Calculated properties

| formula | case | theory | remark | result |
|---|---|---|---|---|
| N vacancy with added O near the interface of Si3N4 on the polar faces of GaN | Ga-face GaN(0001)/Si3N4, interface no. 1, 3.9 Å on the GaN side | r²SCAN | one site in one model; not checked against measurements | reaction energy ΔE of passivation by atom exchange with O2 molecules, for a Fermi level in the middle of the GaN band gap (ΔE < 0 if exothermic) -5.32 eV; passivation reaction energy (negative if exothermic) from H2O, releasing H2 (Fermi level at mid-gap of GaN) -2.84 eV |
| N vacancy with added O near the interface of Si3N4 on the polar faces of Al0.25Ga0.75N | depth 3.9 Å in Al0.25Ga0.75N from interface 1 between metal-polar (0001) Al0.25Ga0.75N and Si3N4 | HSE | one site in one model; not checked against measurements | reaction energy ΔE of passivation by atom exchange with O2 molecules, for a Fermi level in the middle of the Al0.25Ga0.75N band gap (ΔE < 0 if exothermic) -5.08 eV; passivation reaction energy (negative if exothermic) from H2O, releasing H2 (Fermi level at mid-gap of Al0.25Ga0.75N) -2.47 eV |